Simulation summary

Q: What does DFT (r2SCAN) give for substitutional indium on the niobium site in hexagonal NbN (No. 187) (rich limits from the elemental reference phases or the onset of spontaneous vacancy formation, neglecting secondary compound phases) (remark: not checked against measurements)?
A: The solution energy of In under Nb-rich conditions, relative to bulk In is 5.17 eV and the solution energy of In under N-rich conditions, relative to bulk In is 2.51 eV.

Task: estimate the r²SCAN+rVV10 on r²SCAN geometries result for an extra Co atom in amorphous TiSi2O6 (charge +1, Fermi level at mid-gap, mean over cells' lowest sites) (remark: not checked against measurements; a learned potential made the glass; charge or spin leaves the guest in some cells; the glass settled further in some cells).
Answer: E_sol vs. bulk Co 0.52 eV and formation energy with μ_Co set to the energy of an isolated Co atom -4.37 eV

Q: What does DFT (r2SCAN) give for an interstitial Mo solute atom in hydrogenated amorphous silicon carbonitride SiCN:H (21% H) (+2 charge state, Fermi level at the middle of the gap, averaged over supercells using the most stable site in each) (remark: not checked against measurements; the glass is a bond-switching model; the guest binds to a flaw of the glass in some cells; the glass settled further in some cells)?
A: The E_sol vs. bulk Mo is 3.22 eV and the formation energy with μ_Mo set to the energy of an isolated Mo atom is -2.39 eV.

Q: What does DFT (r2SCAN) give for a substitutional germanium impurity in cubic W (No. 223) (lowest-energy inequivalent site) (remark: not checked against measurements)?
A: The E_sol(Ge) vs. bulk Ge is 0.89 eV.

Q: What does DD-PBE0 on r²SCAN geometries give for Rh interstitial in a-Si4O5N2 (+1 charge state, Fermi level at the middle of the gap, averaged over supercells using the most stable site in each) (remark: not checked against measurements; a learned potential made the glass)?
A: The formation energy with μ_Rh set to the energy of an isolated Rh atom is -2.00 eV.

Task: estimate the DFT (r2SCAN) result for an extra Na atom in amorphous ZrB2 (relaxed from the largest voids, mean over sites) (remark: not checked against measurements; a learned potential made the glass).
Answer: E_sol vs. bulk Na 2.07 eV

Q: What does DFT (r2SCAN) give for B bound to a monovacancy in hexagonal Zr (No. 194) (6 zirconium atoms adjacent to B, counting the energy to form the vacancy, referenced to rhombohedral α-boron) (remark: not checked against measurements; a site further from the vacancy may bind it more)?
A: The dissolution energy neglecting zero-point vibrations is 1.69 eV.

Task: estimate the optB86b-vdW on r²SCAN geometries result for Ag on Si's site in NiSi2 (Fm-3m) (rich limits set by the pure elements or spontaneous vacancies, ignoring other compounds) (remark: not checked against measurements).
Answer: solution energy of Ag under Ni-rich conditions, relative to bulk Ag -0.12 eV and solution energy of Ag under Si-rich conditions, relative to bulk Ag 0.37 eV

Q: What does PBEsol on r²SCAN geometries give for substitutional bismuth on the nickel site in cubic Ni3Si (No. 221) (rich limits from the elemental reference phases or the onset of spontaneous vacancy formation, neglecting secondary compound phases) (remark: not checked against measurements)?
A: The solution energy of Bi under Ni-rich conditions, relative to bulk Bi is 4.03 eV and the solution energy of Bi under Si-rich conditions, relative to bulk Bi is 3.33 eV.

Task: estimate the PBEsol on r²SCAN geometries result for substitutional gallium on the molybdenum site in hexagonal MoP (No. 187) (rich limits from the elemental reference phases or the onset of spontaneous vacancy formation, neglecting secondary compound phases) (remark: not checked against measurements).
Answer: solution energy of Ga under Mo-rich conditions, relative to bulk Ga 3.53 eV and solution energy of Ga under P-rich conditions, relative to bulk Ga 2.00 eV

Task: estimate the RPBE result for Cl bound to a monovacancy in cubic Fe (No. 229) (ferromagnetic, Cl coordinated by 14 Fe, including the vacancy formation energy, referenced to HCl with H2 released) (remark: not checked against measurements).
Answer: dissolution energy neglecting zero-point vibrations 3.56 eV and ZPE-corrected solution energy 3.52 eV

Q: What does PBEsol on r²SCAN geometries give for substitutional gold on the titanium site in tetragonal TiTaN2 (No. 141) (chemically ordered alloy) (remark: not checked against measurements)?
A: The Au impurity formation energy, referenced to bulk Au and bulk Ti is 7.65 eV.

Q: What does RPBE on r²SCAN geometries give for Zn interstitial in a-Ni50Zr50 (optimized from starting points in the largest free-volume pockets, avg. over sites) (remark: not checked against measurements; a learned potential made the glass)?
A: The E_sol vs. bulk Zn is 0.06 eV and the solution energy at the saddle point of the lowest-barrier hop, relative to bulk Zn is 0.76 eV.

Q: What does RPBE on r²SCAN geometries give for an iridium interstitial in trigonal Ta2N (No. 162) (remark: not checked against measurements; a lower, disordered structure isn't counted)?
A: The E_sol(Ir) vs. bulk Ir is 6.28 eV.

Q: What does r²SCAN+rVV10 on r²SCAN geometries give for W interstitial in a-Zr2Al2O7 (+4 charge state, Fermi level at the middle of the gap, averaged over supercells using the most stable site in each) (remark: not checked against measurements; a learned potential made the glass)?
A: The E_sol vs. bulk W is 1.71 eV and the formation energy with μ_W set to the energy of an isolated W atom is -6.65 eV.

Task: estimate the DD-PBE0 on r²SCAN geometries result for Ir interstitial in a-Y2O3 (+3 charge state, Fermi level at the middle of the gap, averaged over supercells using the most stable site in each) (remark: not checked against measurements; a learned potential made the glass; the glass settled further in some cells).
Answer: formation energy with μ_Ir set to the energy of an isolated Ir atom -4.35 eV

Q: What does DFT (r2SCAN) give for S at a vacancy trap on the Al sublattice of tetragonal TiAl3 (No. 139) (lowest-energy V_Al site, S coordination: 4 Ti + 8 Al, incl. E_f(V_Al), μ_S from H2S with H2 released, μ_Al from pure Al) (remark: not checked against measurements)?
A: The dissolution energy neglecting zero-point vibrations is 0.16 eV and the ZPE-corrected solution energy is 0.07 eV.

Q: What does RPBE on r²SCAN geometries give for substitutional iridium on the silicon site in tetragonal WSi2 (No. 139) (remark: not checked against measurements; may not be converged with the cell's size)?
A: The Ir impurity formation energy, referenced to bulk Ir and bulk Si is 2.38 eV.

Task: estimate the HSE06 on r²SCAN geometries result for Ag interstitial in a-La2Si2O7 (+1 charge state, Fermi level at the middle of the gap, averaged over supercells using the most stable site in each) (remark: not checked against measurements; a learned potential made the glass; the glass settled further in some cells).
Answer: formation energy with μ_Ag set to the energy of an isolated Ag atom -1.27 eV

Q: What does PBE0-D3(BJ) on r²SCAN+rVV10 geometries give for one NH3 molecule in borosilicate glass with an atomic ratio B:Si = 4:15 (modeled as Si30B8O72) (most stable location in one simulation box, center-to-nearest-atom distance in undisturbed glass: 2.09 Å, shortest contact: N···B 1.65 Å) (remark: not checked against measurements; the glass is a bond-switching model)?
A: The solution energy E_sol (gas-phase reference, negative = bound) is -1.07 eV.

Q: What does r²SCAN+rVV10 on rescaled r²SCAN geometries give for interstitial C in Hf (P63/mmc) (most stable site, C next to 6 Hf, C taken from CH4 with release of H2) (remark: the same calculation in r2SCAN missed its lab check on heats of solution)?
A: The dissolution energy neglecting zero-point vibrations is -0.93 eV and the solution energy with zero-point vibrational energy (ZPVE) evaluated at the r2SCAN level is -1.48 eV.

Task: estimate the RPBE on r²SCAN geometries result for substitutional rhenium on the nickel site in cubic NiAl (No. 221) (remark: not checked against measurements).
Answer: Re impurity formation energy, referenced to bulk Re and bulk Ni 1.33 eV

Task: estimate the DFT (r2SCAN) result for an antimony interstitial in tetragonal MoSi2 (No. 139) (remark: not checked against measurements; may not be converged with the cell's size; it pushes an atom of Si off its site).
Answer: E_sol(Sb) vs. bulk Sb 7.65 eV

Task: estimate the RPBE on r²SCAN geometries result for In on C's site in MoC (P-6m2) (rich limits set by the pure elements or spontaneous vacancies, ignoring other compounds) (remark: not checked against measurements).
Answer: solution energy of In under Mo-rich conditions, relative to bulk In 8.83 eV and solution energy of In under C-rich conditions, relative to bulk In 9.20 eV

Q: What does RPBE on r²SCAN geometries give for Re interstitial in a-W64B20N16 (optimized from starting points in the largest free-volume pockets, avg. over sites) (remark: not checked against measurements; a learned potential made the glass)?
A: The E_sol vs. bulk Re is 0.80 eV.

Q: What does RPBE on r²SCAN geometries give for substitutional cadmium on the silicon site in cubic Mo3Si (No. 223) (rich limits from the elemental reference phases or the onset of spontaneous vacancy formation, neglecting secondary compound phases) (remark: not checked against measurements)?
A: The solution energy of Cd under Mo-rich conditions, relative to bulk Cd is 1.49 eV and the solution energy of Cd under Si-rich conditions, relative to bulk Cd is 2.72 eV.

Task: estimate the DFT (r2SCAN) result for substitutional scandium on the nickel site in orthorhombic Ni2Si (No. 62) (most favorable crystallographically distinct site, rich conditions limited only by the pure elements or spontaneous vacancies, no other intermetallics or compounds included) (remark: not checked against measurements).
Answer: solution energy of Sc under Ni-rich conditions, relative to bulk Sc 0.50 eV and solution energy of Sc under Si-rich conditions, relative to bulk Sc -0.29 eV

Q: What does r²SCAN+rVV10 on r²SCAN geometries give for an interstitial Ir solute atom in hydrogenated amorphous silicon carbonitride SiCN:H (21% H) (+3 charge state, Fermi level at the middle of the gap, averaged over supercells using the most stable site in each) (remark: not checked against measurements; the glass is a bond-switching model; the guest binds to a flaw of the glass in some cells)?
A: The E_sol vs. bulk Ir is 3.47 eV and the formation energy with μ_Ir set to the energy of an isolated Ir atom is -4.11 eV.

Q: What does HSE06 on r²SCAN geometries give for Rh interstitial in a-Al3O3N (total cell charge 0, mean over cells of the lowest-energy site) (remark: not checked against measurements; a learned potential made the glass)?
A: The formation energy with μ_Rh set to the energy of an isolated Rh atom is -1.80 eV.

Q: What does PBEsol on r²SCAN geometries give for Sn interstitial in a-WN (optimized from starting points in the largest free-volume pockets, avg. over sites) (remark: not checked against measurements; a learned potential made the glass; an estimate, as the glass settled further at some sites; the glass settled further at some sites)?
A: The E_sol vs. bulk Sn is 1.73 eV.

Q: What does PBEsol on r²SCAN geometries give for an extra La atom in amorphous Al3O3N (charge +1, Fermi level at mid-gap, mean over cells' lowest sites) (remark: not checked against measurements; a learned potential made the glass)?
A: The E_sol vs. bulk La is -1.01 eV and the formation energy with μ_La set to the energy of an isolated La atom is -5.75 eV.

Q: What does PBEsol on r²SCAN geometries give for Bi on B's site in HfB2 (P6/mmm) (rich limits set by the pure elements or spontaneous vacancies, ignoring other compounds) (remark: not checked against measurements; may not be converged with the cell's size)?
A: The solution energy of Bi under Hf-rich conditions, relative to bulk Bi is 9.74 eV and the solution energy of Bi under B-rich conditions, relative to bulk Bi is 11.36 eV.